crystal; case; theory; result
wurtzite ZnO with Ca on 8.33% of the cation sites; (0001) film at -1% biaxial strain, one quasi-random Zn44Ca4O48 cell, lowest unconstrained path found for polarization reversal in 48 formula units; r2SCAN+rVV10; "volume per cation site (at the transition state) 24.44 Å³; c/a ratio (at the transition state) 1.662; calculated band gap (at the transition state) 1.41 eV"
wurtzite-type AlN with strontium substituted on 8.33% and silicon on 8.33% of the cation sites; stress-free, one quasi-random Al40Sr4Si4N48 cell, lowest unconstrained path found for polarization reversal in 48 formula units; r2SCAN+rVV10; "volume per cation site (at the transition state) 22.19 Å³; c/a ratio (at the transition state) 1.616; calculated band gap (at the transition state) 2.78 eV"
wurtzite ZnS with Ca on 41.7% of the cation sites; stress-free, one quasi-random Zn28Ca20S48 cell; r2SCAN+rVV10; "volume per cation site 45.93 Å³; c/a ratio 1.471; mean internal parameter u 0.4073"
Be-substituted Pbca ZrO2 (antipolar orthorhombic), Be/(all cations) = 3.12%, compensating O vacancy site fraction = 1.56%; clamped to the polar phase's (111) plane at 0% biaxial strain, in its own lowest orientation, one quasi-random Zr31BeO63 cell; r2SCAN+rVV10; "volume per cation site 33.87 Å³; mean in-plane stress (positive if tensile) 1.8 GPa"
wurtzite BeO with 41.7% Zn on the cation sublattice; stress-free, one quasi-random Be28Zn20O48 cell, lowest unconstrained path found for polarization reversal in 48 formula units; r2SCAN+rVV10; "volume per cation site (at the transition state) 17.68 Å³; c/a ratio (at the transition state) 1.649; calculated band gap (at the transition state) 3.22 eV"
magnesium-doped HfO2 in the polar Pca2_1 phase, Mg on 6.25% of cation sites with compensating V_O on 3.12% of O sites; (111) film at 0% biaxial strain, one quasi-random Hf30Mg2O62 cell, uniform polarization reversal with oxygen crossing the cation planes, through Pbcm; r2SCAN+rVV10; "volume per cation site (at the transition state) 32.72 Å³; calculated band gap (at the transition state) 3.94 eV"
strontium-doped Hf0.5Zr0.5O2 in the polar Pca2_1 phase, Sr on 3.12% of cation sites with compensating V_O on 1.56% of O sites; (111) film at 0% biaxial strain, one quasi-random Zr16Hf15SrO63 cell, uniform polarization reversal through the tetragonal structure; r2SCAN+rVV10; "volume per cation site (at the transition state) 33.72 Å³; calculated band gap (at the transition state) 4.30 eV"
wurtzite-type AlN with beryllium substituted on 8.33% and tin on 8.33% of the cation sites; stress-free, one quasi-random Al40Be4Sn4N48 cell, uniform polarization reversal through the layered hexagonal structure; r2SCAN+rVV10; "volume per cation site (at the transition state) 19.97 Å³; c/a ratio (at the transition state) 1.303; calculated band gap (at the transition state) 2.57 eV"